Computed values

formula, case, method, remark, result
EtCOOH adsorbed on α-cristobalite SiO2(101) with 2.4 OSiMe3 and 2.4 OH per nm², "molecular adsorbate, areal density 0.61 nm⁻²", ωB97M-V//r2SCAN+rVV10, "not checked against measurements; distant slab atoms move, so it may depend on the cell's size; one of several forms of this termination; at best metastable, as a reacted form is lower in r2SCAN+rVV10", adsorbate binding energy E_b (more negative = stronger binding) -0.88 eV
SiCl₄ on amorphous Al₂O₃ with 7.2 OH/nm², "molecular adsorbate, areal density 0.90 nm⁻²", HSE06-D3//r2SCAN+rVV10, "not checked against measurements; one small patch, and a learned potential made the glass; the surface is metastable, as it has a lower form; a bond of the surface opens", adsorbate binding energy E_b (more negative = stronger binding) -0.99 eV
"MeNH2 adsorbed on Si0.5Ge0.5(100)-(2×1), with one H on each dimer atom", "molecular adsorbate, areal density 0.82 nm⁻²", RPBE-D3//r2SCAN+rVV10, not checked against measurements; one random arrangement of the alloy, adsorbate binding energy E_b (more negative = stronger binding) -0.27 eV
SiHCl3 adsorbed on Si-terminated CoSi2(111) precovered with 9.0 Cl per nm², 1.12 nm² cell, RPBE//rev-vdW-DF2, the same calculation in rev-vdW-DF2 missed its lab check on clean surfaces; the surface itself rearranges; may include a further rebuilding of the surface, adsorption energy ΔE_ads (exothermic negative) 0.15 eV; change in E_ads with respect to the pristine surface (positive = less strongly bound) -0.07 eV
"TaCl₅ adsorbed on Si(100)-(2×1) with one OH and one H per dimer, all OH on the same side of the row", "molecular adsorbate, areal density 0.85 nm⁻²", HSE06-D3//r2SCAN+rVV10, not checked against measurements, adsorbate binding energy E_b (more negative = stronger binding) -1.61 eV
"OH/a-Si₃N₄ (4.3 NH₂ nm⁻², 4.3 NH nm⁻²)", "molecular adsorbate, areal density 0.86 nm⁻²", HSE06-D3//r2SCAN+rVV10, "not checked against measurements; one small patch, and a learned potential made the glass; the surface is metastable, as it has a lower form; a bond of the surface opens", adsorbate binding energy E_b (more negative = stronger binding) -2.52 eV
Ir(MeCp)(cod) adsorbed on Ir(111), "cod: 1,5-cyclooctadiene", optB88-vdW//rev-vdW-DF2, the same calculation in rev-vdW-DF2 missed its lab check, adsorption energy ΔE_ads (exothermic negative) -1.37 eV; formation energy w.r.t. Ir(s) + CH₄(g) + H₂(g) 13.41 eV
"BuPO3H2 adsorbed on hydroxylated monoclinic HfO2(-111), with 2.3 terminal OH and 2.3 bridging OH per nm²", "coverage 0.76 per nm², intact", rev-vdW-DF2//r2SCAN+rVV10, "not checked against measurements; at best metastable, as a reacted form is lower in r2SCAN+rVV10", adsorbate binding energy E_b (more negative = stronger binding) -2.35 eV
AsH₃ on the bare surface of amorphous InGaZnO₄, "molecular adsorbate, areal density 0.86 nm⁻²", r2SCAN+rVV10, "not checked against measurements; one small patch, and a learned potential made the glass", adsorbate binding energy E_b (more negative = stronger binding) -1.00 eV
"atomic O adsorbed on fluorinated rutile TiO2(110), with 5.2 terminal F and 5.2 bridging F per nm²", coverage of 0.87 nm⁻², rev-vdW-DF2//r2SCAN+rVV10, "not checked against measurements; depends on the slab's thickness; the surface is metastable, as it has a lower form", adsorbate binding energy E_b (more negative = stronger binding) -1.62 eV; adsorption energy relative to ½ O₂ 1.46 eV
"NO adsorbed on hydroxylated rutile SnO2(110), with 4.7 terminal OH and 4.7 bridging OH per nm²", "coverage 0.78 per nm², intact", r2SCAN+rVV10, "not checked against measurements; the gap nearly closes, so it's sensitive to the cell and method; depends on the slab's thickness", adsorbate binding energy E_b (more negative = stronger binding) -0.22 eV
NbH3Cp2 adsorbed on Si-terminated NbSi2(10-12), -, r2SCAN+rVV10//rev-vdW-DF2, the same calculation in rev-vdW-DF2 missed its lab check, adsorption energy ΔE_ads (exothermic negative) -1.64 eV; formation energy w.r.t. Nb(s) + CH₄(g) + H₂(g) 10.39 eV
bis(hexafluoroacetylacetonato)copper adsorbed on bare Cu(111), "coverage 0.67 per nm², intact", vdW-DF2, "the same calculation in r2SCAN+rVV10 missed its lab check; partly dissociated, with a bond stretched by over 18%", adsorbate binding energy E_b (more negative = stronger binding) -1.55 eV
SiH3Cl adsorbed on bare NiAl(110), "coverage 1.08 per nm², intact", rev-vdW-DF2, "the same calculation in r2SCAN+rVV10 missed its lab check; partly dissociated, with a bond stretched by over 18%; at best metastable, as a reacted form is lower in r2SCAN+rVV10", adsorbate binding energy E_b (more negative = stronger binding) -1.02 eV
HfBr₃ adsorbed on the Hf/N termination of HfN(100), -, optB88-vdW//rev-vdW-DF2, the same calculation in rev-vdW-DF2 missed its lab check, adsorption energy ΔE_ads (exothermic negative) -4.35 eV; formation energy w.r.t. Hf(s) + HBr(g) + H₂(g) -7.11 eV
"H₂O(ads) on Si-terminated TiSi₂(111), C54 phase", -, rev-vdW-DF2, this method missed its lab check, adsorption energy ΔE_ads (exothermic negative) -0.33 eV
"aniline adsorbed on bare NiSi(010), in the setting Pnma, whose b is the shortest axis", "molecular adsorbate, areal density 0.89 nm⁻²", rev-vdW-DF2, "not checked against measurements; may include a relaxation of the slab itself; the thin slab distorts; the surface is metastable, as it has a lower form", adsorbate binding energy E_b (more negative = stronger binding) -1.90 eV
cyclo-CH₂CH₂CH₂CHCH adsorption structure on Mo(110), -, optB88-vdW//rev-vdW-DF2, the same calculation in rev-vdW-DF2 missed its lab check, adsorption energy ΔE_ads (exothermic negative) -1.73 eV; formation energy referenced to gas-phase CH₄ and H₂ 3.07 eV
CF4 adsorbed on bare Ta(110), "coverage 0.81 per nm², intact", vdW-DF2, the same calculation in r2SCAN+rVV10 missed its lab check; the program warned about an electronic state, adsorbate binding energy E_b (more negative = stronger binding) -0.14 eV
Al(C2H5)3 adsorbed on Al-terminated RuAl(100) precovered with 2.5 acac per nm², "1.61 nm² cell, acac: acetylacetonate", r2SCAN+rVV10//rev-vdW-DF2, the same calculation in rev-vdW-DF2 missed its lab check on clean surfaces, adsorption energy ΔE_ads (exothermic negative) -1.46 eV
"WOCl4 adsorbed on hydroxylated monoclinic ZrO2(-111), with 4.5 bridging OH per nm²", "coverage 0.75 per nm², intact", r2SCAN+rVV10, not checked against measurements; a bond of the surface opens, adsorbate binding energy E_b (more negative = stronger binding) -2.58 eV
"Al(N,N'-diisopropylacetamidinato)I2 on Al/Co-terminated CoAl(110)", "iPr-amd: N,N'-diisopropylacetamidinate", r2SCAN+rVV10//rev-vdW-DF2, the same calculation in rev-vdW-DF2 missed its lab check; an adsorbate has partly split; the slab's lower magnetic state isn't used, "adsorption energy ΔE_ads (exothermic negative) -3.95 eV; formation energy relative to Al(s), CH₄(g), NH₃(g), HI(g) and H₂(g) 0.03 eV"
Al(N(CH₃)₂)F₂ adspecies on the Al-terminated (110) surface of Al₃Ti, -, optB88-vdW//rev-vdW-DF2, the same calculation in rev-vdW-DF2 missed its lab check, "adsorption energy ΔE_ads (exothermic negative) -2.52 eV; formation energy relative to Al(s), CH₄(g), NH₃(g), HF(g) and H₂(g) -3.85 eV"
CF₂ on clean AlN(101̄0), "molecular adsorbate, areal density 1.08 nm⁻²", r2SCAN+rVV10, "not checked against measurements; at best metastable, as a reacted form is lower in r2SCAN+rVV10", adsorbate binding energy E_b (more negative = stronger binding) -2.72 eV